First-principles data

We ran r²SCAN on NaGaAs (space group C2/m) and found that its atomic volume is 23.2 Å^3/atom.